Computed values

- Al<sub>2</sub>O<sub>3</sub>(1-102) (α phase, hydroxylated, terminal OH: 4.1 nm⁻², bridging OH: 4.1 nm⁻²), surface Al atom (bonded to 5 O, and to Br of the adsorbate; 1.6 Å below the adsorbate-free surface's top heavy atom) beside reacted HBr (split into Br (on Al) and H (on O)), 0.82 nm⁻² coverage: r2SCAN+rVV10 (remark: other products may be lower) smallest bonded Al–O distance 1.86 Å, longest Al-O bond distance 2.04 Å, Al–Br bond length to the adsorbate 2.44 Å